Calculated properties

With RPBE//rev-vdW-DF2, we obtain for the reaction MoO2I2* → MoO2I* + I* on Mo(110) precovered with 5.3 I per nm² (1.12 nm² cell) (remark: the layer rearranges into a higher form than its reference, and a lower one may exist; no saddle, and the path may rise further) a forward barrier on the proposed reaction coordinate, measured from the adsorbed reactant of 0.51 eV and an energy of the highest point on the proposed path relative to the gas-phase reactant of 0.15 eV.

With hybrid DFT (HSE06), we obtain for Ir_{Ga} in beta-Ga2O3 [C2/m] (most stable geometry for each charge state) (remark: the supercell may bias an open shell's anisotropy; not checked against measurements) a strain derivative of the defect formation energy, dE_f/dε, for biaxial tension in the (001) plane, q = +1, E_F at the VBM of -47 meV/% and a rate of change of formation energy with axial tensile strain, stress applied along [100] only, charge +1, electron chemical potential at the valence band maximum of 5 meV/%.

Calculations on the P6₃mc phase of GaN with 1.39% of its gallium atoms replaced by hafnium (6.1×10²⁰ cm⁻³) (periodic neutral impurities, r2SCAN lattice of the undoped host, spin-orbit coupling neglected) with DFT (r2SCAN) (remark: not checked against measurements) yield a Fermi level relative to the conduction band minimum in the rigid-band model of the undoped host with the same number of electrons of 0.968 eV and a rigid-band density of states at the Fermi level of the undoped host at the same electron concentration of 1.3e+21 per eV per cm³.

Calculations on an O vacancy near the interface of HfO2 on GaAs(110) (5.4 Å into the amorphous HfO2 from interface 1, the upper (110) face of GaAs against HfO2, at a site bonded to 3 Hf) with hybrid DFT (HSE06) (remark: one site in one model) yield a total spin magnetization in charge state +2 of 0.00 μ_B and a closest Hf–Hf distance across the vacancy at charge +2 of 3.35 Å.

Calculations on the formation of CH3* and OH* from CH3OH* on rhodium (211) precovered with CH2CHCH2 at an areal density of 2.8 × 10¹⁴ cm⁻² (periodic surface cell of 1.07 square nanometres) with harmonic transition-state theory on RPBE//rev-vdW-DF2 (remark: the reactant is unbound in this method, so this means little) yield a log₁₀ of the forward rate constant k_f (s⁻¹) at 200 °C of -6.6, a log₁₀ of the forward rate constant k_f (s⁻¹) at 300 °C of -3.2 and a log₁₀ of the forward rate constant k_f (s⁻¹) at 400 °C of -0.7.

Calculations on S_{C} in zinc-blende SiC (defect charge +1, spin moment 1 μ_B, 1×10²⁰ defects per cm³, phonon-electron scattering not included) with r²SCAN + T-matrix and Boltzmann transport (remark: this method missed its lab check on dopants that give free carriers; the defect's scattering is probably a little low; leaves out scattering by the defect's spin or reorientation; sensitive to a small gap between the defect's levels) yield a defect contribution to the mean phonon scattering rate at 2 THz of 0.084 ns⁻¹, a defect contribution to the mean phonon scattering rate at 3 THz of 0.49 ns⁻¹, a defect contribution to the mean phonon scattering rate at 4 THz of 2.0 ns⁻¹, a defect contribution to the mean phonon scattering rate at 6 THz of 39 ns⁻¹, a defect contribution to the mean phonon scattering rate at 8 THz of 150 ns⁻¹ and a defect contribution to the mean phonon scattering rate at 12 THz of 74 ns⁻¹.

With HSE06 + transition-state theory with a kT/h prefactor, we obtain for an O vacancy in the near-interface region of SiO2 on polar-face 4H-SiC (5.2 Å into the amorphous SiO2 from interface 1, the Si face, (0001), of 4H-SiC against SiO2, total charge 0, reaction: Si-Si + a free H atom → Si• + H-Si, or a bridge of H) (remark: one path at one site in one model; more than one step, with one saddle converged; not checked against measurements) a decadic logarithm of the ZPVE-corrected rate constant of the reverse reaction in s⁻¹ at 125 °C of -9.6 and a decadic logarithm of the ZPVE-corrected rate constant of the reverse reaction in s⁻¹ at 400 °C of -0.2.

With DFT (r2SCAN), we obtain for K_{Mo} in MoC [P-6m2] a net Bader charge of potassium of 0.57 e, a K site moment, m(K) of 0 μ_B, a trace of the relaxation volume tensor of 9.5 Å3, a d_min(K-C) of 2.42 Å and a d_min(K-Mo) of 2.83 Å.